First-principles data

SnGeSeTe (R3m) by HISS => calculated bandgap 0.41 eV
Al<sub>7</sub>P<sub>2</sub>AsSb<sub>4</sub> (R3m) by HSE06 => calculated bandgap 1.01 eV
intermetallic SrPdIn (Pnma) by r2SCAN => calculated bandgap 0.00 eV
Rb<sub>2</sub>CuAuCl<sub>2</sub>Br<sub>4</sub> (I4/mmm), at 1 GPa by HSE06 (remark: doubtful: two programs disagree under PBEsol) => calculated bandgap 1.02 eV
intermetallic CrCo (P4/mmm) by HSE03 => calculated bandgap 0.00 eV
CuZr2Sb3 (P-4m2) by WC => calculated bandgap 0.00 eV
BaB<sub>2</sub>PbO<sub>6</sub> (R-3) by B1WC => calculated bandgap 3.67 eV
VMo<sub>3</sub>S<sub>7</sub>Se (Cm), on the lattice of TaMo3S7Se by rVV10 => calculated bandgap 0.00 eV
Y<sub>2</sub>AsPO<sub>6</sub> (R3m) by DD-RSH-CAM => calculated bandgap 6.30 eV
intermetallic AuSnBi (I4mm) by r2SCAN+rVV10 => calculated bandgap 0.00 eV
intermetallic ZrPt<sub>3</sub> (I4/mmm) by LDA (VWN) => calculated bandgap 0.00 eV
TaGe2 (Pnma) by PBEsol => calculated bandgap 0.00 eV [observed: TaGe2 (C40, P6222): band gap = 0 eV (a metal, no gap)]
CH7N7O4 (Pc), +2.4% biaxial strain in the (001) plane by HSE06+D3(BJ) => calculated bandgap 3.93 eV
LaFCl<sub>2</sub> (P6<sub>3</sub>/mmc), -1.6% biaxial strain in the (0001) plane by HSE06+D3 (remark: doubtful: two programs disagree under rev-vdW-DF2) => calculated bandgap 6.06 eV
Ni3Sb (P63/mmc), at 10 GPa by PBEsol+DMFT => calculated bandgap 0.00 eV
Ni2SiGe (Fm-3m) by PBEsol => calculated bandgap 0.00 eV